Calculated properties

GaN(10-10), with one NH2 on each top Ga and one H on each top N, after adsorbing 8.1 HCl per nm², reaction HCl(g) → HCl(surface, split or whole), 0.99 nm² cell by RPBE//r2SCAN+rVV10 (remark: not checked against measurements) => average reaction energy from zero to this coverage -1.06 eV, mean ΔE_rxn from 6.1 nm⁻² up to this coverage -1.54 eV
hydroxylated MgO(111) surface (13.1 bridging OH per nm²) after substitution of 9.8 OH per nm² with F, reaction OH(surface) + HF(g) → F(surface) + H2O(g), periodic surface cell, 0.92 nm² in area by HSE06//r2SCAN+rVV10 (remark: not checked against measurements) => average reaction energy from zero to this coverage -0.79 eV, mean ΔE_rxn from 6.6 nm⁻² up to this coverage -0.63 eV